crystal; symmetry; system; method; remark; result; experiment
MnNiP; P-62m, #189; -1.5% biaxial strain in the (0001) plane; LDA; doubtful; "mean density of states in a window of roughly ±0.2 eV centred on EF 0.773 states/eV per atom; avg. in-plane stress (+ = tension) -4.443 GPa"; -
Fe (elemental iron); Fm-3m, #225; -; PBEsol; doubtful; "mean density of states in a window of roughly ±0.2 eV centred on EF 1.601 states/eV per atom; mean magnitude of the group velocity on the Fermi surface 3.788 10⁵ m/s; arithmetic mean of the Voigt and Reuss shear moduli 196.8 GPa; E_VRH 488.8 GPa; elastic modulus C11 471.4 GPa; elastic modulus C12 237.8 GPa"; "Fe (bcc, Im-3m): shear modulus 83 GPa; Fe (ferrite (bcc), Im-3m): Young's modulus 211 GPa (293 K, dynamic technique)"